PBE+D3(BJ) gives Pt3S2Se4 (P3m1) a lattice parameter a of 3.709 Å and a lattice parameter c of 14.26 Å. PBEsol gives In substituting for W (site 1 of 2) in WSiC2 (P3m1) (1 in 8) a substitution energy E_sub of 1.66 eV. r2SCAN predicts that Cd5MgS5Se (P31m) has a lattice parameter a of 7.214 Å, a lattice parameter c of 6.783 Å, a calculated density of 4.484 g/cm³, a mean NN distance of 2.516 Å and a minimum nearest-neighbour distance of 2.463 Å. PBEsol predicts that Fe on the Cu site in CuAu3 (P4/mmm, no. 123) (1 out of 8) has a lattice parameter a of 2.865 Å, a lattice parameter c of 7.610 Å, a mean distance between the dopant and its 12 nearest neighbours of 2.728 Å and a volume change per atom of 0.264 %. MACE-MPA-0 (machine-learned potential) predicts that a neutral In vacancy in body-centered tetragonal indium (27-atom host supercell, chemical potentials taken from the elemental phases) (remark: doubtful) has an E_form of 0.36 eV. When In (I4/mmm) is measured, the vacancy formation energy is 0.45 eV. SCAN predicts that the (010) surface of PbSO3 (lead(II) sulfite) (P21/m, no. 11) (slab thickness = 10.6 Å) has an IP of 6.46 eV. MACE-MPA-0 (machine-learned potential) predicts that cubic caesium niobate has a bulk modulus B0 of 161 GPa. AM05 predicts that the (100) surface of La2Bi (I4/mmm) (4.6 Å film) has an average DOS within approximately ±0.2 eV of the Fermi level of 2.054 states/eV per atom.